Simulation summary

α-cristobalite SiO2(101) with a surface F concentration of 4.9 × 10¹⁴ atoms/cm², etch step (*O)2SiF2 + CH3F(g) → (*O)SiF3 + *OCH3 (CH3F breaking the Si-O back bond; once the site has reacted with 1 HF), supercell cross-section 1.63 nm²; HSE06-D3(BJ)//r²SCAN+rVV10 with a ωB97M-V cluster correction (remark: r2SCAN+rVV10 missed its lab check on barriers); activation barrier (from the adsorbed state): 2.75 eV; transition-state energy (relative to the separated reactants): 2.49 eV; reverse barrier: 2.76 eV; overall barrier (largest rise from any state to a later one): 2.75 eV
isolated neutral H–Br diatomic system, lowest-energy electronic solution found; scalar-relativistic r²SCAN; highest occupied orbital energy (0.25 Å apart): -9.19 eV; highest occupied orbital energy (0.3 Å apart): -9.16 eV; highest occupied orbital energy (0.35 Å apart): -9.10 eV; highest occupied orbital energy (0.4 Å apart): -8.99 eV; highest occupied orbital energy (0.45 Å apart): -8.85 eV; highest occupied orbital energy (0.5 Å apart): -8.71 eV
amorphous InGaZnO4, O atom (neighbours Zn at 1.94 Å (which has 4 O), Zn at 1.98 Å (4 O), Zn at 2.02 Å (5 O), Zn at 2.06 Å (4 O); 3.24 Å from the defect) at an O vacancy holding one H (charge -1; as H on metal; the missing O was bonded to 2 Ga and 1 Zn; nearest metals Ga at 1.9 Å, Zn at 2.5 Å, Ga at 2.9 Å, Ga at 3.1 Å and In at 3.6 Å); LAK ΔSCF on r²SCAN geometries (remark: not checked against measurements; a learned potential made the glass; metals trap two of the electrons, and in HSE06 such forms are almost never as stable as charge +1; includes a lasting rearrangement of the glass; without the cell's charged background, about 0.2 eV higher per unit of positive charge); core-level O 1s binding-energy shift (relative to its element's mean in the defect-free film): -0.83 eV
BuSH adsorbed on bare Ru(0001), coverage 0.99 per nm², intact; rev-vdW-DF2 (remark: at best metastable, as a reacted form is lower in r2SCAN+rVV10); shortest bond from adsorbate S to surface Ru: 2.32 Å
gamma-InSe (R3m), interstitial K; DD-RSH-CAM (remark: this charge state isn't settled); distance from the K atom to its nearest neighbour, Se (charge +1): 2.94 Å
beta-N4Si3 (P6_3/m), Re-for-Si substitution (Re_Si), total magnetic moment 2 μB for q = +1 and 1 μB for q = 0; HSE06 hybrid DFT (remark: such values missed their lab check); emission width at 0 K (electron capture at charge +1): 0.47 eV; emission width at 0 K (hole capture at charge 0): 0.48 eV
Ir(111) with a quarter monolayer of O adsorbed at fcc hollows in a (2×2) pattern, surface O atom (bonded to Ir, and to C of the adsorbate; 0.9 Å above the adsorbate-free surface's top heavy atom) beside reacted HCHO (split into CHO (on Ir and O) and H (on Ir)), coverage 0.98 × 10¹⁴ cm⁻²; PBEsol ΔSCF on r²SCAN+rVV10 geometries (remark: other products may be lower); core-level O 1s binding energy (from the Fermi level, calibrated to one measured line): 531.50 eV
free-standing (111) slab of cubic (Fm-3m) ZrO2 with 5 cation layers, each surface carrying 2 added H2O per 45 Å²; r²SCAN+rVV10 (remark: not checked against measurements; the film left that phase as it relaxed, and what it became depends on the search; sensitive to the arrangement of H); change from the bulk in the spacing between cation layers 1 and 2 (counted from the face with the higher vacuum level): 5.8 %; change from the bulk in the spacing between cation layers 2 and 3 (counted from the face with the higher vacuum level): 3.4 %; change from the bulk in the spacing between cation layers 3 and 4 (counted from the face with the higher vacuum level): 2.8 %; change from the bulk in the spacing between cation layers 4 and 5 (counted from the face with the higher vacuum level): 3.5 %
vacuum-separated Hf0.5Zr0.5O2 (011) slab containing 8 cation planes and constructed from the non-centrosymmetric orthorhombic structure (space group Pca2_1), spontaneous polarization along c, Hf/Zr/Hf/Zr plane sequence, 4 H2O/37 Å² adsorbed on each face, 1 H⁺/37 Å² shifted from the + face to the − face; r²SCAN+rVV10 (remark: not checked against measurements); spacing between cation layers 7 and 8 (counted from the polarization's positive face): 1.707 Å
otherwise hydrogen-terminated Ge(110) surface, gain peak (mostly the umbrella of CH3 bonded to Si) in the infrared difference spectrum (after less before, reacting groups only, field normal to the surface, 20 cm-1 line width) of the step SiH3CH3(g) → SiH2CH3* + H* (at two bonded surface atoms (bare Ge and bare Ge)), supercell cross-section 1.4 nm²; r²SCAN+rVV10 (remark: not checked against measurements; this method's intensities are noisy on Si and Ge, and weak ones by twofold or more; the product may have lower forms); infrared intensity gained (per cell, as that of one line of the same height): 4.5 km/mol
bilayer of WSSe (Se-W-S from the bottom) on WSSe (S-W-Se from the bottom) in AbA AcA stacking, sites labeled bottom to top, uppercase for anions and lowercase for cations; r²SCAN+rVV10 (remark: not checked against measurements); energy relative to AbA BaB stacking: 68.14 meV per unit cell; interlayer spacing between the facing atomic planes: 3.857 Å
the aqueous equilibrium [AuCl(H2O)3]²⁺ ⇌ [AuCl(OH)(H2O)2]⁺ + H⁺; ωB97M-V/SMD//B3LYP-D4 with 12 explicit outer waters plus a DLPNO-CCSD(T) correction found without them (remark: the same calculation in ωB97M-V/SMD missed its lab check; the method's mean absolute error on like measurements is 1.9 log units); pKa at 25 °C: -4.2
Sn(NMe2)4 adsorbed on bare MgO(100), adsorbed as the whole molecule, 0.71 per square nanometre; r²SCAN+rVV10 (remark: not checked against measurements); adsorption energy (negative if bound): -1.83 eV
gas-phase reaction GaH2(tBu) → GaH + isobutane; transition-state theory on ωB97M(2)//ωB97M-V (remark: not checked against measurements); log10 of the high-pressure rate constant in s⁻¹ (200 °C): -13.2; log10 of the high-pressure rate constant in s⁻¹ (300 °C): -8.6; log10 of the high-pressure rate constant in s⁻¹ (400 °C): -5.4
reaction RuBr(CO)4(g) + e⁻ → Ru(CO)4⁺(g) + Br⁻(g) + e⁻; B2GP-PLYP-D3(BJ)//ωB97X-D3(BJ) (remark: not checked against measurements); thermochemical threshold energy at 0 K: 6.77 eV
CH3CO adsorbed on the Mo(321) surface; rev-vdW-DF2; net Bader charge on the adsorbate: -1.02 e; work function change on adsorption (one adsorbate per 1.11 nm²): -0.12 eV; highest harmonic wavenumber of the adsorbate: 3017 cm-1
bare tungsten(110), reaction Ru(tmm)(CO)3 → Ru(tmm)(CO)2* + CO* (Ru(tmm)(CO)3 = tricarbonyl(trimethylenemethane)ruthenium) at a full inhibitor layer of trimethoxy(propyl)silane (bound by Si(nPr)(OMe)3 → SiC5H13O2* + CH2O* + ½ H2; 2.0 per nm²), supercell area 1.48 nm², p_gas = 10 Pa; transition-state theory on rev-vdW-DF2//r²SCAN+rVV10 (remark: not checked against measurements; a spectator ligand has slipped on or left its metal; from a constrained structure, not a true saddle; other bonds change too; the inhibitors move aside, over an unknown barrier; the top may be a constrained point on the way into the layer; with estimated vibrations); log10 of the reverse rate constant in s⁻¹ (250 °C): 0.5
otherwise hydrogen-terminated Si(110) surface, band of the Ge-Si stretch of SiH3 bonded to Ge (2 modes per cell) at the reacting site after the step Si2H6(g) → SiH3* + SiH3* (at two bonded surface atoms (bare Ge and bare Ge)), supercell cross-section 1.3 nm²; r²SCAN+rVV10 (remark: not checked against measurements; this method's intensities are noisy on Si and Ge, and weak ones by twofold or more; the product may have lower forms); infrared intensity (per cell, field normal to the surface): 0.0 km/mol
isolated neutral Ti–Xe diatomic system, lowest-energy spin-unrestricted solution found; scalar-relativistic r²SCAN; expectation value of S² (2 Å apart): 6.01; expectation value of S² (2.2 Å apart): 6.01; expectation value of S² (2.4 Å apart): 6.00; expectation value of S² (2.6 Å apart): 6.00; expectation value of S² (2.8 Å apart): 6.00; expectation value of S² (3 Å apart): 6.00
the reaction cyclo[CH(SiCl3)CHCHCHCH]* → (Cp)* + SiCl3* on Si-terminated CoSi2(111); harmonic transition-state theory on r²SCAN+rVV10//rev-vdW-DF2 (remark: the same calculation in rev-vdW-DF2 missed its lab check on barriers); log10 of the forward rate constant in s⁻¹ (200 °C): -1.1; log10 of the forward rate constant in s⁻¹ (300 °C): 1.1; log10 of the forward rate constant in s⁻¹ (400 °C): 2.6; log10 of the backward rate constant in s⁻¹ (300 °C, per site at unit coverages): -7.3; log10 of the reaction probability per collision from the gas (300 °C): -9.6
hydrogenated amorphous silicon nitride (a-SiN:H, 20 at.% H, Si44N62H26 supercell), reaction Si-N + HF → Si-F + H-N of one molecule with one Si-N bond, one Si–N bond (1.78 Å, chosen for a low saddle-point energy), Si under attack 4-fold coordinated by N, leaving N shared by 1 H and 2 Si at 112° and 133° to the bond; r²SCAN+rVV10 (remark: this method missed its lab check on reaction energies; the glass is a bond-switching model; the attacked bond doesn't fully break); reaction energy (from the free gas and the empty glass, negative if favourable): -0.73 eV
CH3C(CH3)O on the Si-terminated (021) facet of TiSi2 in the C49 structure (axis convention a < c < b); detailed balance with unit sticking on optB88-vdW//rev-vdW-DF2 (remark: the same calculation in rev-vdW-DF2 missed its lab check on binding energies; the surface itself rearranges); log10 of the desorption rate constant in s⁻¹ (200 °C): 2.7; log10 of the desorption rate constant in s⁻¹ (300 °C): 5.5; log10 of the desorption rate constant in s⁻¹ (400 °C): 7.4
tellurium-doped ZrO2 in the polar Pca2_1 phase, Te on 3.12% of cation sites, no applied stress, one quasirandom Zr31TeO64 supercell, lowest-energy route found for polarity inversion of 32 f.u., path unconstrained; r²SCAN+rVV10 (remark: not checked against measurements); switching barrier: 46.0 meV per formula unit
OZn, Er-for-Zn substitution (Er_Zn), q = +1, defect density 1×10²⁰ cm⁻³, without phonon-carrier scattering, orientational average; PBEsol (partly with r²SCAN force constants) + T-matrix and Boltzmann transport (remark: the same calculation in r2SCAN missed its lab check on dopants that give free carriers; the defect's scattering is probably a little low); reduction of the lattice thermal conductivity at 300 K: 44 %; added thermal resistivity at 300 K: 17 m K/kW